Computed values

When the rutile polymorph of TiO2 (film with +1% biaxial strain in the (111) plane, C2/c symmetry, ideal rutile frame with a ≤ b, single-domain state at constant strain and 0 K) is calculated with r²SCAN+rVV10 with PBEsol's Born charges and ε∞ (remark: this method missed its lab check; its symmetry isn't settled; undoped rutile TiO2 comes out much too soft), the lowest principal static k-value is 218, the intermediate principal value of the static permittivity tensor is 264 and the largest principal zero-frequency dielectric constant is 630.
We ran DD-PBE0 on HSE06 geometries on an interstitial copper atom in alpha-Al2O3 (charge 0, spin 1/2, about C1 symmetry, nucleus: Cu with 6 O at 2.01 to 2.35 Å and 2 Al at 2.12 to 2.28 Å, part of the defect, 2.12 Å from the atom with the most spin) (remark: this charge is never the stable one) and found that its Voronoi spin population of the atom is 0.234 electrons.
We ran r2SCAN on an In atom (bonded to 6 O; 3.64 Å from the defect) at interstitial H (charge -1; as H on metal; nearest metals In at 1.9 Å, In at 2.2 Å, In at 2.6 Å, In at 3.2 Å and In at 3.3 Å) in amorphous phase of In-Ga-Zn-O with 10:1:1 cation stoichiometry (remark: not checked against measurements; a learned potential made the glass; usually not the lowest form at this charge; without the cell's charged background, about 0.2 eV higher per unit of positive charge; with the core hole its sign may differ) and found that its In 1s BE shift (initial state only) vs. mean In BE of the defect-free film is -0.01 eV and its ΔEB(In 1s, initial state) with respect to the same site in the defect-free cell is -0.04 eV.
When HfI4 adsorbed on a full inhibitor layer of acetic acid (bound by AcOH + OH* → C2H3O2* + H2O; 3.4 per nm²), less one molecule per cell, on a-SiO2 (4.1 OH/nm²) (1.45 nm² supercell) is calculated with r²SCAN+rVV10 (remark: one patch of a glass that a learned potential made; the slab has a lower form), the minimum interatomic distance between Hf of the adsorbed molecule and O of the inhibitor layer is 2.19 angstrom, the height of the precursor's Hf relative to the undisturbed layer's topmost non-H atom is 0.0 angstrom and the adsorbate net charge from Bader analysis is -0.02 e.